DFT results

crystal & symmetry & system & functional & result \\
\hline
Mg6Y2Zr & P6/mmm & - & PBEsol & volume 24 Å³/atom \\
LaPt3Sb & I4mm & neutral Sb interstitial (Sb_i), calculated in a cell of 25 atoms & HSE06 & density of states within about 0.4 eV of the Fermi level 0.355 states/eV per atom \\
AgBaMg(100) & P4/nmm & thickness t = 4.7 Å & HSE06 & density of states within about 0.2 eV of the Fermi level 0.688 states/eV per atom \\
Ag4La5Sn(110) & P4/mmm & thickness t = 10.5 Å & r²SCAN & mean distance to the nearest neighbour 3.165 Å; distance between the film's outermost nuclei 9.053 Å; shortest distance between two atoms 3.115 Å \\